Relaxed structures from a DFT study of Cl on S's site at the Zn core of the 30° Shockley partial in ZnS (F-43m)

They can include metastable forms and reference structures, such as a clean host or a free molecule. Learned potentials proposed many of the starting structures, and made any amorphous part.

The defect in the dipole's cell (ClS287Zn288, charge +1), relaxed in r2SCAN:
576
Lattice="20.4859 -18.6917 0.9476 19.2474 18.6917 -1.1336 0 0 15.2456" pbc="T T T"
Zn 12.677 9.656 -0.455
Zn 25.903 9.773 -0.526
S 12.702 12.026 -0.453
S 25.897 12.078 -0.487
S 21.557 5.835 -0.362
Zn 17.11 6.576 -0.361
Zn 23.732 6.646 -0.422
S 17.104 8.919 -0.395
S 23.715 8.961 -0.44
Zn 19.305 9.708 -0.391
S 19.317 12.043 -0.372
Zn 14.929 12.791 -0.383
Zn 21.523 12.845 -0.402
Zn 21.608 3.513 -0.278
S 21.553 15.175 -0.337
Zn 17.192 15.935 -0.298
S 24.016 -0.397 -0.079
Zn 19.602 0.39 -0.091
Zn 26.124 0.462 -0.1
Zn 12.992 0.326 -0.022
S 22 -3.504 0.091
Zn 17.552 -2.725 0.091
Zn 24.171 -2.721 0.123
S 15.389 -3.516 0.167
Cl 28.784 -3.41 0.249
Zn 28.739 -6.156 0.336
S 13.264 -6.649 0.356
Zn 11.034 -2.727 0.388
Zn 8.856 -5.831 0.555
S 35.443 -3.55 0.633
S 8.839 -3.538 0.639
Zn 31.225 -2.708 0.584
Zn 4.519 -2.706 0.743
S 31.193 -0.381 0.811
S 37.773 -0.416 0.76
Zn 35.615 0.387 0.807
S 4.582 -0.373 0.85
Zn 2.424 0.409 0.916
Zn 9.139 0.304 0.966
S 35.745 2.712 0.984
Zn 4.835 3.51 1.096
Zn 31.474 3.613 1.115
S 9.327 2.675 1.223
S 31.447 5.9 1.183
Zn 29.26 0.637 1.325
S 29.258 2.872 1.349
Zn 7.121 6.574 1.258
S 11.564 5.758 1.418
Zn 27.021 6.699 1.357
S 27.013 8.996 1.369
Zn 24.814 12.874 1.43
Zn 11.575 3.364 1.466
S 24.855 5.863 1.481
Zn 13.769 6.534 1.498
Zn 20.431 6.61 1.542
S 13.78 8.899 1.459
S 20.415 8.939 1.513
Zn 15.991 9.674 1.509
Zn 22.608 9.742 1.471
S 16.013 12.024 1.524
S 22.612 12.064 1.497
Zn 18.227 12.813 1.538
S 16.121 2.707 1.608
S 22.737 2.721 1.636
Zn 18.3 3.487 1.634
Zn 24.88 3.556 1.559
S 18.244 5.822 1.551
S 18.264 15.153 1.601
Zn 20.482 15.96 1.579
S 20.731 -0.4 1.829
S 27.33 -0.387 1.818
Zn 16.311 0.374 1.818
Zn 22.882 0.404 1.817
S 14.168 -0.411 1.887
S 23.083 -15.945 2.028
S 18.685 -3.507 2.004
S 25.362 -3.5 2.025
Zn 20.858 -2.729 1.986
Zn 18.712 -15.172 2.061
S 18.762 -12.843 2.129
S 25.373 -12.831 2.12
Zn 20.97 -12.056 2.103
S 20.983 -9.718 2.122
Zn 23.186 -8.953 2.132
S 16.554 -6.617 2.147
S 23.183 -6.603 2.092
Zn 18.738 -5.834 2.09
Zn 14.257 -2.728 2.068
Zn 14.413 -12.034 2.213
S 14.391 -9.73 2.25
S 27.622 -9.742 2.197
Zn 16.583 -8.934 2.167
Zn 25.379 -5.862 2.153
Zn 27.506 -2.699 2.219
Zn 29.848 -9.038 2.304
S 29.869 -6.636 2.268
Zn 12.157 -5.863 2.269
S 12.123 -3.579 2.257
Zn 9.97 -8.925 2.393
S 9.954 -6.628 2.443
Zn 32.109 -5.914 2.399
S 32.144 -3.543 2.499
S 5.579 -3.504 2.636
Zn 34.398 -2.773 2.558
Zn 7.795 -2.692 2.566
S 34.49 -0.427 2.702
Zn 38.884 0.393 2.675
S 1.317 -0.392 2.814
S 7.835 -0.386 2.751
Zn 5.706 0.405 2.761
Zn 32.376 0.444 2.76
Zn 34.706 3.531 2.901
S 5.93 2.746 3.003
S 32.485 2.744 3.005
Zn 8.202 3.427 3.115
Zn 30.351 6.688 3.105
S 8.221 5.804 3.171
S 28.144 5.928 3.249
Zn 28.119 3.649 3.27
Zn 10.45 6.522 3.312
S 10.464 8.903 3.27
Zn 25.903 9.772 3.285
S 25.897 12.078 3.324
S 12.766 2.667 3.413
S 14.912 5.801 3.415
S 21.556 5.835 3.449
Zn 23.732 6.645 3.389
S 17.103 8.919 3.418
S 23.715 8.96 3.371
Zn 12.679 9.659 3.361
Zn 19.305 9.708 3.42
S 12.7 12.025 3.366
S 19.317 12.043 3.44
Zn 14.925 12.787 3.433
Zn 21.523 12.846 3.41
S 26.012 2.745 3.464
Zn 14.953 3.45 3.493
Zn 21.609 3.512 3.534
Zn 17.11 6.576 3.451
S 21.553 15.175 3.475
Zn 17.198 15.935 3.518
S 19.442 2.715 3.553
S 10.931 -0.538 3.693
S 17.445 -0.4 3.739
S 24.028 -0.407 3.729
Zn 19.602 0.389 3.721
Zn 26.145 0.451 3.713
Zn 12.991 0.326 3.789
Zn 22 -15.17 3.937
S 22.008 -3.505 3.898
Zn 17.553 -2.725 3.902
Zn 24.189 -2.742 3.927
S 19.779 -15.964 3.96
S 22.061 -12.83 4.005
Zn 24.278 -12.065 4.026
Zn 17.684 -12.05 4.042
S 24.301 -9.713 4.038
Zn 19.878 -8.943 4.029
S 19.861 -6.611 3.998
Zn 22.05 -5.844 3.994
S 15.389 -3.516 3.978
S 28.766 -3.455 4.029
S 15.479 -12.846 4.108
S 17.681 -9.725 4.068
Zn 26.516 -8.976 4.098
S 26.524 -6.603 4.053
Zn 28.726 -5.854 4.144
Zn 15.437 -5.83 4.056
Zn 13.287 -8.948 4.165
S 13.264 -6.649 4.167
Zn 11.033 -2.727 4.199
S 11.08 -9.707 4.284
Zn 8.856 -5.832 4.366
Zn 31.007 -2.759 4.381
S 35.457 -3.555 4.457
S 8.839 -3.538 4.451
Zn 4.519 -2.706 4.555
S 31.179 -0.395 4.622
S 37.775 -0.415 4.573
Zn 35.616 0.386 4.622
S 4.582 -0.373 4.662
Zn 2.425 0.41 4.728
Zn 9.139 0.304 4.778
S 35.747 2.711 4.797
Zn 4.836 3.511 4.908
Zn 31.473 3.614 4.93
S 9.327 2.674 5.035
S 31.447 5.901 4.995
Zn 29.255 0.64 5.134
Zn 7.122 6.58 5.069
S 29.256 2.878 5.161
S 11.565 5.755 5.233
Zn 27.021 6.698 5.167
S 27.013 8.995 5.18
Zn 24.814 12.874 5.241
Zn 11.575 3.362 5.279
S 24.856 5.859 5.29
Zn 13.77 6.534 5.311
S 13.782 8.899 5.274
S 20.415 8.939 5.324
Zn 15.991 9.674 5.322
Zn 22.608 9.743 5.282
S 16.013 12.023 5.339
S 22.612 12.064 5.308
S 16.12 2.707 5.419
S 22.739 2.717 5.445
Zn 18.299 3.486 5.445
Zn 24.883 3.551 5.365
S 18.244 5.821 5.363
Zn 20.431 6.61 5.353
Zn 18.226 12.813 5.351
S 18.267 15.152 5.417
Zn 20.484 15.96 5.392
S 20.734 -0.4 5.638
S 27.329 -0.387 5.633
Zn 16.31 0.374 5.629
Zn 22.889 0.397 5.62
S 14.167 -0.411 5.698
S 23.083 -15.944 5.839
S 18.688 -3.506 5.814
S 25.361 -3.493 5.843
Zn 20.863 -2.73 5.793
Zn 18.713 -15.172 5.873
S 18.763 -12.843 5.941
S 25.375 -12.83 5.932
Zn 20.971 -12.055 5.915
S 20.986 -9.718 5.933
Zn 23.189 -8.951 5.941
S 23.184 -6.603 5.903
Zn 25.382 -5.852 5.948
Zn 18.738 -5.833 5.901
Zn 27.562 -2.752 5.9
Zn 14.256 -2.728 5.879
Zn 14.413 -12.033 6.025
S 27.624 -9.741 6.009
Zn 16.584 -8.934 5.978
S 16.555 -6.616 5.959
S 29.854 -6.618 6.05
S 14.391 -9.729 6.061
Zn 29.839 -9 6.103
Zn 12.157 -5.863 6.08
S 12.123 -3.579 6.068
Zn 9.97 -8.925 6.204
Zn 32.082 -5.894 6.211
S 9.954 -6.628 6.254
S 32.118 -3.526 6.273
S 5.58 -3.504 6.448
Zn 34.365 -2.773 6.357
Zn 7.795 -2.691 6.377
S 34.484 -0.426 6.512
Zn 38.885 0.393 6.487
S 1.318 -0.392 6.626
S 7.835 -0.386 6.562
Zn 5.706 0.406 6.573
Zn 32.362 0.434 6.557
Zn 34.702 3.528 6.712
S 5.931 2.747 6.814
S 32.483 2.738 6.816
Zn 8.203 3.428 6.926
Zn 30.35 6.689 6.916
S 8.222 5.805 6.981
Zn 28.116 3.652 7.078
S 28.143 5.932 7.061
Zn 10.448 6.532 7.119
S 10.459 8.914 7.071
Zn 25.903 9.773 7.095
S 25.897 12.078 7.135
S 12.767 2.666 7.226
S 14.914 5.801 7.227
Zn 23.732 6.646 7.197
S 17.105 8.918 7.23
S 23.715 8.961 7.181
Zn 12.673 9.668 7.169
Zn 19.306 9.707 7.232
S 12.693 12.033 7.172
Zn 14.917 12.792 7.241
Zn 21.524 12.845 7.222
S 26.009 2.749 7.275
Zn 14.954 3.449 7.305
Zn 21.609 3.511 7.341
S 21.557 5.834 7.259
Zn 17.111 6.575 7.263
S 19.318 12.042 7.252
S 21.554 15.174 7.288
Zn 17.187 15.934 7.326
S 19.442 2.715 7.363
S 10.931 -0.537 7.504
S 17.445 -0.4 7.549
S 24.025 -0.403 7.541
Zn 19.602 0.389 7.528
Zn 26.145 0.449 7.505
Zn 12.992 0.326 7.601
Zn 22 -15.17 7.749
S 22.006 -3.503 7.71
Zn 17.551 -2.726 7.71
Zn 24.189 -2.739 7.726
S 19.78 -15.964 7.772
S 22.062 -12.83 7.816
Zn 24.28 -12.064 7.836
S 24.302 -9.712 7.849
Zn 19.879 -8.943 7.839
S 19.86 -6.611 7.809
Zn 22.05 -5.842 7.8
S 15.388 -3.516 7.788
S 28.759 -3.451 7.828
S 15.479 -12.848 7.919
Zn 17.684 -12.05 7.853
S 17.681 -9.726 7.879
Zn 26.516 -8.967 7.904
S 26.526 -6.598 7.858
Zn 15.437 -5.83 7.867
Zn 28.736 -5.845 7.935
Zn 13.287 -8.948 7.976
S 13.264 -6.649 7.979
Zn 11.034 -2.727 8.01
S 11.079 -9.706 8.096
Zn 8.856 -5.831 8.177
Zn 30.998 -2.775 8.172
S 35.443 -3.55 8.259
S 8.839 -3.538 8.262
Zn 4.52 -2.706 8.367
S 31.177 -0.401 8.433
S 37.772 -0.416 8.383
Zn 35.612 0.384 8.428
S 4.583 -0.373 8.474
Zn 2.425 0.41 8.54
Zn 9.139 0.305 8.589
S 35.746 2.71 8.608
Zn 4.836 3.511 8.719
Zn 31.471 3.612 8.737
S 9.327 2.675 8.846
S 31.447 5.901 8.806
Zn 29.254 0.638 8.934
Zn 7.122 6.58 8.878
S 29.255 2.877 8.97
S 11.565 5.758 9.04
Zn 27.021 6.702 8.977
S 27.013 8.998 8.991
Zn 11.575 3.364 9.089
S 24.854 5.866 9.1
Zn 13.769 6.537 9.12
S 13.781 8.901 9.08
S 20.417 8.938 9.136
Zn 15.99 9.675 9.131
Zn 22.61 9.741 9.093
S 16.011 12.024 9.146
S 22.613 12.063 9.12
Zn 24.814 12.873 9.053
S 16.122 2.706 9.231
Zn 24.878 3.559 9.168
S 18.246 5.821 9.174
Zn 20.433 6.609 9.163
Zn 18.225 12.813 9.16
S 18.263 15.152 9.225
Zn 20.481 15.96 9.202
S 22.736 2.721 9.256
Zn 18.301 3.486 9.256
S 20.729 -0.4 9.448
S 27.324 -0.382 9.443
Zn 16.311 0.373 9.44
Zn 22.882 0.401 9.423
S 14.168 -0.411 9.51
S 18.68 -3.508 9.623
Zn 20.851 -2.729 9.595
S 23.084 -15.944 9.651
Zn 18.711 -15.173 9.684
S 25.375 -12.83 9.743
Zn 20.971 -12.056 9.725
S 20.985 -9.718 9.744
Zn 23.188 -8.951 9.749
S 23.182 -6.603 9.713
Zn 25.379 -5.851 9.742
Zn 18.737 -5.835 9.711
S 25.354 -3.491 9.655
Zn 14.258 -2.728 9.691
Zn 27.554 -2.748 9.664
S 18.762 -12.843 9.752
Zn 14.412 -12.034 9.835
S 27.623 -9.741 9.817
Zn 16.583 -8.935 9.789
S 16.553 -6.617 9.77
S 14.39 -9.73 9.872
Zn 29.838 -8.998 9.906
S 29.851 -6.614 9.859
Zn 12.158 -5.863 9.892
S 12.124 -3.578 9.88
Zn 9.971 -8.923 10.015
Zn 32.079 -5.892 10.017
S 9.954 -6.626 10.066
S 32.109 -3.523 10.084
Zn 34.359 -2.773 10.162
Zn 7.796 -2.691 10.189
S 5.58 -3.504 10.259
S 34.483 -0.426 10.323
Zn 38.883 0.392 10.297
S 1.317 -0.393 10.437
S 7.835 -0.386 10.374
Zn 5.707 0.406 10.384
Zn 32.363 0.436 10.35
Zn 34.701 3.528 10.522
S 5.931 2.747 10.626
S 32.482 2.738 10.625
Zn 8.203 3.428 10.737
Zn 30.351 6.691 10.725
S 8.221 5.806 10.792
Zn 28.118 3.657 10.883
S 28.143 5.936 10.872
Zn 10.45 6.527 10.928
S 10.461 8.911 10.874
Zn 25.904 9.773 10.908
S 25.898 12.078 10.948
S 12.767 2.668 11.036
S 14.913 5.801 11.037
Zn 23.733 6.646 11.011
S 17.104 8.919 11.04
S 23.716 8.96 10.994
Zn 12.676 9.666 10.978
Zn 19.306 9.707 11.043
S 12.693 12.033 10.98
Zn 14.92 12.79 11.05
Zn 21.524 12.845 11.033
S 26.005 2.769 11.082
Zn 14.954 3.45 11.115
S 21.557 5.835 11.072
Zn 17.111 6.576 11.073
S 19.318 12.043 11.062
S 21.553 15.174 11.098
Zn 17.189 15.935 11.136
S 19.443 2.715 11.176
Zn 21.609 3.512 11.153
S 10.932 -0.537 11.316
S 24.017 -0.4 11.35
Zn 19.602 0.389 11.34
Zn 26.124 0.478 11.284
S 17.445 -0.4 11.362
Zn 12.992 0.327 11.412
S 21.982 -3.508 11.518
Zn 17.553 -2.726 11.524
Zn 24.149 -2.736 11.511
S 19.779 -15.965 11.583
Zn 21.999 -15.17 11.56
S 22.06 -12.83 11.628
Zn 24.278 -12.066 11.646
Zn 19.876 -8.946 11.649
S 19.857 -6.613 11.62
Zn 22.046 -5.848 11.609
S 15.389 -3.516 11.601
S 28.76 -3.452 11.629
S 15.478 -12.849 11.73
Zn 17.682 -12.051 11.664
S 17.68 -9.727 11.69
S 24.3 -9.713 11.66
Zn 26.515 -8.978 11.711
S 26.52 -6.603 11.662
Zn 28.72 -5.856 11.734
Zn 15.437 -5.83 11.678
Zn 13.288 -8.947 11.787
S 13.264 -6.648 11.79
Zn 11.034 -2.727 11.822
S 11.08 -9.705 11.907
Zn 8.857 -5.831 11.989
Zn 31.001 -2.753 11.975
S 35.442 -3.551 12.064
S 8.84 -3.537 12.074
Zn 4.519 -2.706 12.178
S 31.183 -0.394 12.243
S 37.772 -0.416 12.194
Zn 35.613 0.385 12.236
S 4.582 -0.373 12.285
Zn 9.139 0.305 12.4
Zn 2.424 0.409 12.35
S 35.745 2.71 12.418
Zn 4.836 3.51 12.53
Zn 31.473 3.616 12.544
S 31.447 5.903 12.616
Zn 29.267 0.65 12.728
S 9.327 2.675 12.658
Zn 7.122 6.576 12.69
S 29.254 2.885 12.779
Zn 27.022 6.7 12.79
S 27.013 8.997 12.804
Zn 11.575 3.364 12.901
S 11.564 5.758 12.852
S 24.855 5.864 12.915
Zn 13.77 6.535 12.931
S 13.78 8.9 12.89
S 20.416 8.939 12.948
Zn 15.991 9.674 12.942
Zn 22.609 9.742 12.905
S 22.612 12.064 12.931
Zn 24.814 12.874 12.864
S 16.121 2.707 13.042
Zn 24.88 3.557 12.99
S 18.245 5.821 12.986
Zn 20.432 6.61 12.975
S 16.012 12.024 12.956
Zn 18.226 12.813 12.971
S 18.263 15.152 13.035
Zn 20.481 15.96 13.013
S 22.737 2.722 13.07
Zn 18.301 3.486 13.068
Zn 27.358 -2.632 13.198
S 27.309 -0.326 13.244
Zn 22.881 0.404 13.237
S 14.168 -0.411 13.321
S 20.73 -0.4 13.262
Zn 16.311 0.374 13.252
S 18.683 -3.507 13.439
Zn 20.855 -2.728 13.418
S 23.083 -15.945 13.462
Zn 18.711 -15.173 13.494
Zn 20.969 -12.058 13.536
S 23.179 -6.607 13.526
Zn 25.377 -5.875 13.542
Zn 18.737 -5.834 13.524
S 25.297 -3.507 13.463
Zn 14.257 -2.728 13.503
S 18.761 -12.844 13.563
S 25.374 -12.83 13.554
Zn 14.413 -12.033 13.646
S 20.982 -9.72 13.555
S 27.622 -9.739 13.63
Zn 23.184 -8.956 13.559
Zn 16.583 -8.934 13.6
S 16.554 -6.617 13.582
S 14.391 -9.729 13.684
Zn 29.846 -9.024 13.71
S 29.86 -6.616 13.656
Zn 12.157 -5.863 13.703
S 12.124 -3.579 13.691
Zn 9.971 -8.924 13.827
Zn 32.098 -5.906 13.835
S 9.954 -6.627 13.877
S 32.106 -3.529 13.887
Zn 34.377 -2.773 13.97
Zn 7.795 -2.691 14
S 5.58 -3.504 14.07
S 34.486 -0.427 14.135
Zn 38.883 0.393 14.108
S 1.316 -0.393 14.248
S 7.835 -0.386 14.185
Zn 5.706 0.405 14.195
Zn 32.373 0.449 14.158
Zn 34.704 3.531 14.333
S 5.931 2.747 14.437
S 32.482 2.744 14.435
Zn 8.203 3.427 14.548
Zn 30.351 6.689 14.538
S 8.221 5.806 14.604
Zn 28.119 3.651 14.702
S 28.144 5.93 14.685
Zn 10.449 6.526 14.741
S 10.458 8.913 14.692
S 12.766 2.667 14.848
S 14.912 5.801 14.848
S 26.009 2.754 14.903
Zn 14.953 3.45 14.927
S 19.443 2.715 14.987
S 10.931 -0.537 15.127
S 17.446 -0.4 15.174
S 19.778 -15.965 15.394
Zn 21.999 -15.172 15.371
S 22.058 -12.832 15.439
S 19.86 -6.611 15.432
Zn 22.049 -5.844 15.426
S 15.479 -12.846 15.542
Zn 24.276 -12.072 15.459
Zn 17.684 -12.05 15.476
S 17.681 -9.726 15.502
S 24.292 -9.718 15.472
Zn 26.502 -8.998 15.528
Zn 19.878 -8.944 15.462
S 26.503 -6.605 15.484
Zn 15.437 -5.83 15.49
Zn 13.288 -8.948 15.599
S 11.08 -9.707 15.719
